First-principles data

With hybrid DFT (HSE06), we obtain for Ni3In (P63/mmc) a net spin moment of 0.4 μ_B/atom.

With hybrid DFT (HSE06), we obtain for the (11-20) surface of CaZnSi (P63/mmc) (4.2 Å film) a calculated bandgap energy of 0.6 eV.

With r2SCAN+SOC, we obtain for the Zr(Ca) defect in NiMgCaGe₂ (I4̄m2) (substituted fraction x = 1/5) a substitution energy of 0.3 eV.

Calculations on ordered GeTe₁.₅S₀.₅ (C2) with MACE-MPA-0 (machine-learned potential) (remark: doubtful: it relaxed to a cell whose proportions differ from the given one's by over 8%) yield a speed of sound (shear waves, polycrystal) of 1.315 km/s and a θ_D from the mean sound velocity of 136.1 K.

Calculations on orthorhombic silicon diarsenide with GW (G₀W₀@r2SCAN) yield a calculated direct band gap of 1.803 eV.

Calculations on Pt₅Co₄Fe (Pmmm) with DFT (PBEsol) yield a net spin moment of 1.2 μ_B/atom.

Calculations on the Zn(Pt) defect in SnPt₂Sr₅ (Fmmm) (substituted fraction x = 1/8) with DFT (PBEsol) yield a substitution energy of 1.5 eV.

With PET-MAD-S 1.6 (machine-learned potential), we obtain for the neutral Va(La) defect in In₃AgRh₂La₃ (P31m) (27-atom host supercell, chemical potentials taken from the elemental phases) a defect formation enthalpy ΔH_f of 3.2 eV.